Computed values

antimony telluride in P-3m1; r2SCAN+rVV10; rms displacement along one axis at 298 K (Sb): 0.121 Å; rms displacement along one axis at 298 K (Te): 0.108 Å
Pb2AgBr5 in C2/c; r2SCAN+rVV10; rms displacement along one axis at 298 K (Ag): 0.199 Å; rms displacement along one axis at 298 K (Pb): 0.180 Å; rms displacement along one axis at 298 K (Br): 0.152 Å
silver metavanadate in R-3; r2SCAN meta-GGA; rms displacement along one axis at 298 K (Ag): 0.118 Å; rms displacement along one axis at 298 K (V): 0.093 Å; rms displacement along one axis at 298 K (O): 0.108 Å
β-hafnium nitride bromide in R-3m; r2SCAN+rVV10; rms displacement along one axis at 298 K (Hf): 0.065 Å; rms displacement along one axis at 298 K (N): 0.073 Å; rms displacement along one axis at 298 K (Br): 0.087 Å
Ca3Sr5Te8 in R-3m; r2SCAN+rVV10; rms displacement along one axis at 298 K (Sr): 0.107 Å; rms displacement along one axis at 298 K (Ca): 0.113 Å; rms displacement along one axis at 298 K (Te): 0.103 Å
K2CrCl5·H2O in Pnma; r2SCAN+U; rms displacement along one axis at 298 K (K): 0.186 Å; rms displacement along one axis at 298 K (Cr): 0.126 Å; rms displacement along one axis at 298 K (O): 0.157 Å; rms displacement along one axis at 298 K (H): 0.204 Å; rms displacement along one axis at 298 K (Cl): 0.167 Å
Hf2Ba3O7 in I4/mmm; r2SCAN meta-GGA; rms displacement along one axis at 298 K (Ba): 0.082 Å; rms displacement along one axis at 298 K (Hf): 0.056 Å; rms displacement along one axis at 298 K (O): 0.096 Å
magnesium fluorosulfate in P-3; r2SCAN+rVV10; rms displacement along one axis at 298 K (Mg): 0.116 Å; rms displacement along one axis at 298 K (S): 0.112 Å; rms displacement along one axis at 298 K (O): 0.137 Å; rms displacement along one axis at 298 K (F): 0.152 Å
SnMgDy in I4/mmm; r2SCAN meta-GGA; rms displacement along one axis at 298 K (Dy): 0.084 Å; rms displacement along one axis at 298 K (Mg): 0.101 Å; rms displacement along one axis at 298 K (Sn): 0.083 Å
MnGeTeO6 in P-31c; r2SCAN+U; rms displacement along one axis at 298 K (Mn): 0.081 Å; rms displacement along one axis at 298 K (Ge): 0.062 Å; rms displacement along one axis at 298 K (Te): 0.057 Å; rms displacement along one axis at 298 K (O): 0.074 Å
AlBiO3 in Pcca; r2SCAN meta-GGA; rms displacement along one axis at 298 K (Bi): 0.080 Å; rms displacement along one axis at 298 K (Al): 0.070 Å; rms displacement along one axis at 298 K (O): 0.094 Å
Ru2PtBa6O12Cl2 in P-3m1; r2SCAN meta-GGA; rms displacement along one axis at 298 K (Ba): 0.100 Å; rms displacement along one axis at 298 K (Pt): 0.073 Å; rms displacement along one axis at 298 K (Ru): 0.080 Å; rms displacement along one axis at 298 K (O): 0.110 Å; rms displacement along one axis at 298 K (Cl): 0.168 Å
europium(II) bromide in P4/n; r2SCAN+rVV10; rms displacement along one axis at 298 K (Eu): 0.124 Å; rms displacement along one axis at 298 K (Br): 0.130 Å
MgMnF4 in P21/c; r2SCAN+U; rms displacement along one axis at 298 K (Mg): 0.083 Å; rms displacement along one axis at 298 K (Mn): 0.089 Å; rms displacement along one axis at 298 K (F): 0.106 Å
CrPSeS3 in C2/m; r2SCAN+rVV10; rms displacement along one axis at 298 K (Cr): 0.092 Å; rms displacement along one axis at 298 K (P): 0.093 Å; rms displacement along one axis at 298 K (Se): 0.096 Å; rms displacement along one axis at 298 K (S): 0.106 Å
AlAgGeSe4 in I-4; r2SCAN+rVV10; rms displacement along one axis at 298 K (Ag): 0.153 Å; rms displacement along one axis at 298 K (Al): 0.114 Å; rms displacement along one axis at 298 K (Ge): 0.102 Å; rms displacement along one axis at 298 K (Se): 0.114 Å
IrRuF6 in R-3; r2SCAN meta-GGA; rms displacement along one axis at 298 K (Ru): 0.072 Å; rms displacement along one axis at 298 K (Ir): 0.072 Å; rms displacement along one axis at 298 K (F): 0.103 Å
ZnSiTeO6 in P-31c; r2SCAN meta-GGA; rms displacement along one axis at 298 K (Zn): 0.083 Å; rms displacement along one axis at 298 K (Si): 0.059 Å; rms displacement along one axis at 298 K (Te): 0.054 Å; rms displacement along one axis at 298 K (O): 0.068 Å
SrSi6 in Cmcm; r2SCAN meta-GGA; rms displacement along one axis at 298 K (Sr): 0.103 Å; rms displacement along one axis at 298 K (Si): 0.086 Å
Pb2Cs2O3 in I213; r2SCAN+rVV10; rms displacement along one axis at 298 K (Cs): 0.137 Å; rms displacement along one axis at 298 K (Pb): 0.122 Å; rms displacement along one axis at 298 K (O): 0.156 Å
Ge3O4 in Pbam; r2SCAN meta-GGA; rms displacement along one axis at 298 K (Ge): 0.081 Å; rms displacement along one axis at 298 K (O): 0.086 Å
clinohedrite (CaZnSiO4·H2O); r2SCAN meta-GGA; rms displacement along one axis at 298 K (Ca): 0.083 Å; rms displacement along one axis at 298 K (Zn): 0.084 Å; rms displacement along one axis at 298 K (H): 0.147 Å; rms displacement along one axis at 298 K (Si): 0.070 Å; rms displacement along one axis at 298 K (O): 0.094 Å
8H perovskite Ru3Ba4NaO12; r2SCAN meta-GGA; rms displacement along one axis at 298 K (Na): 0.081 Å; rms displacement along one axis at 298 K (Ba): 0.090 Å; rms displacement along one axis at 298 K (Ru): 0.062 Å; rms displacement along one axis at 298 K (O): 0.096 Å
AlLiK2P2 in Ibam; r2SCAN meta-GGA; rms displacement along one axis at 298 K (K): 0.131 Å; rms displacement along one axis at 298 K (Li): 0.130 Å; rms displacement along one axis at 298 K (Al): 0.094 Å; rms displacement along one axis at 298 K (P): 0.099 Å
AlB2-type hafnium diboride in P6/mmm; r2SCAN meta-GGA; rms displacement along one axis at 298 K (Hf): 0.042 Å; rms displacement along one axis at 298 K (B): 0.057 Å
NiSO4·H2O in C2/c; r2SCAN+U; rms displacement along one axis at 298 K (Ni): 0.079 Å; rms displacement along one axis at 298 K (H): 0.153 Å; rms displacement along one axis at 298 K (S): 0.075 Å; rms displacement along one axis at 298 K (O): 0.101 Å
ZrOs in Pm-3m; r2SCAN meta-GGA; rms displacement along one axis at 298 K (Zr): 0.056 Å; rms displacement along one axis at 298 K (Os): 0.053 Å
BaSrGe in Pnma; r2SCAN meta-GGA; rms displacement along one axis at 298 K (Ba): 0.145 Å; rms displacement along one axis at 298 K (Sr): 0.125 Å; rms displacement along one axis at 298 K (Ge): 0.124 Å
CuSmS2 in P21/c; r2SCAN meta-GGA; rms displacement along one axis at 298 K (Sm): 0.082 Å; rms displacement along one axis at 298 K (Cu): 0.120 Å; rms displacement along one axis at 298 K (S): 0.084 Å
Gd3ONSe2 in C2/m; r2SCAN meta-GGA; rms displacement along one axis at 298 K (Gd): 0.074 Å; rms displacement along one axis at 298 K (O): 0.081 Å; rms displacement along one axis at 298 K (N): 0.081 Å; rms displacement along one axis at 298 K (Se): 0.092 Å
MnSr2Si2O7 melilite; r2SCAN+U; rms displacement along one axis at 298 K (Sr): 0.094 Å; rms displacement along one axis at 298 K (Mn): 0.088 Å; rms displacement along one axis at 298 K (Si): 0.077 Å; rms displacement along one axis at 298 K (O): 0.104 Å
ScSbO4 in P21/c; r2SCAN meta-GGA; rms displacement along one axis at 298 K (Sc): 0.067 Å; rms displacement along one axis at 298 K (Sb): 0.050 Å; rms displacement along one axis at 298 K (O): 0.074 Å